low-density amorphous InGaZnO₄ (5.53 g/cm³), O atom (bonded to 1 In and 2 Zn; 3.62 Å from the defect) at an O vacancy (charge +2; the missing O was bonded to 2 In, 1 Ga and 1 Zn; nearest metals Ga at 2.2 Å, In at 2.3 Å, In at 2.6 Å, Zn at 3.7 Å and Zn at 3.7 Å) | HSE06 on r2SCAN geometries (remark: such values missed their lab check; a learned potential made the glass; includes a lasting rearrangement of the glass) | nuclear quadrupole coupling constant C_Q of ¹⁷O: 6.69 MHz